Compound & Symmetry & Theory & Volume [Å³ per atom] \\
\hline
Si₃Ge₇C₂ & No. 8 & optB86b-vdW & 18.6 \\